First-principles data

- Ca2MgRh4As3 (P-4m2), Bi substituting for As (4-fold site), 1 in 12: HSE06 density of states within about 0.4 eV of the Fermi energy 0.332 states/eV per atom
- tetragonal PdSc2Mg2 (No. 139): PBEsol lowest optical phonon frequency at Γ (imaginary shown as negative) 104.0 cm⁻¹
- tetragonal K4Mg4As2BiSb (No. 107): PBEsol (remark: doubtful) total (electronic + ionic) dielectric constant 13.2
- tetragonal WCaO4 (No. 141), substitutional Nb on the W site, 1 in every 6 substituted: r2SCAN total magnetic moment per cell 1 Bohr magnetons, maximum atom-resolved spin moment 0.220 Bohr magnetons
- tetragonal W5NbTa2(100) slab (No. 139), 11.3 Å thick film: HSE06 calculated energy band gap 0.00 eV
- monoclinic Zn4LaMg8 (No. 12), substitutional Al on the Mg site (12-fold site), 1 in every 16 substituted: r²SCAN+SOC (remark: doubtful: it includes the strain energy of another functional's geometry) substitutional energy -0.16 eV
- Mn2Hg5 (P4/mbm), (100) surface, 4.9 Å film: HSEsol calculated energy band gap 0.00 eV
- trigonal TlYGeBr6(11-20) slab (No. 149), 10.8 Å thick film: HSE06 calculated direct gap Eg,dir 4.099 eV
- PtNi2F8, thin (001)-oriented layer, thickness ≈ 8 Å, indices referred to the ordered cell, Br substituted for the outermost F: HSE06 valence band maximum below the vacuum level 7.13 eV
- hexagonal Al3AuRh2Zr3(10-10) slab (No. 189), 18.8 Å thick film: WC (remark: doubtful: it includes the strain energy of another functional's geometry) E_surf 2.27 J m⁻²
- orthorhombic Al3Ga4MgBa2 (No. 21), substitutional In on the Ga site (site 3 of 3), 1 in every 12 substituted: HSE06 substitutional energy 0.18 eV
- Fe-langasite Fe3Sr3Si2SbO14, substitutional Mn on the Fe site, 1 in every 6 substituted: r2SCAN (remark: not the ground state) total magnetic moment per cell 29 Bohr magnetons, maximum atom-resolved spin moment 3.921 Bohr magnetons
- hexagonal InPdU (No. 189): PBEsol enthalpy of formation -0.13 eV atom⁻¹
- RbSbS2 (P-1), (001) surface, 11.5 Å film: vdW-DF-cx electron affinity χ 2.51 eV
- tetragonal SnPd5P (No. 123), substitutional In on the Sn site, 1 in every 4 substituted: HSE06 substitutional energy -0.34 eV
- tetragonal AlPd2(101) slab (No. 139), 14.1 Å thick film: r²SCAN+rVV10 work function Φ 4.47 eV
- Mg4Pd3In (P4/mmm), Al substituting for Mg, 1 in 16: PBEsol density of states within about 0.4 eV of the Fermi energy 0.334 states/eV per atom
- monoclinic Sn2Au2Sr (No. 11): rev-vdW-DF2 (remark: doubtful: it includes the strain energy of another functional's geometry) enthalpy of formation -0.57 eV atom⁻¹
- monoclinic AlBiTe3(010) slab (No. 11), 8.3 Å thick film: MS0 calculated direct gap Eg,dir 1.135 eV
- orthorhombic Co4Ir2TaTi (No. 25), neutral Co monovacancy (site 1 of 4), relative to the pure elements, supercell of 32 atoms: r²SCAN+rVV10 E_form 2.41 eV
- Sr2MgAl7 (P-4m2), Ge substituting for Al (site 3 of 5), 1 in 28: MS-PBEl (remark: doubtful: it includes the strain energy of another functional's geometry) substitutional energy -0.03 eV
- rhombohedral Ga4InN2As3(11-20) slab (No. 160), 7.4 Å thick film: HSE06 calculated direct gap Eg,dir 1.671 eV
- AuBe5-type Cu5Gd, substitutional Mn on the Cu site (6-fold site), 1 in every 20 substituted: PBEsol density of states within about 0.4 eV of the Fermi energy 0.497 states/eV per atom, spin polarization ratio near the Fermi energy -12.08 %, total magnetic moment per cell 31.74 Bohr magnetons, maximum atom-resolved spin moment 6.811 Bohr magnetons
- tetragonal Al5Cu3NiCo(110) slab (No. 99), 6.2 Å thick film: r2SCAN E_surf 1.48 J m⁻²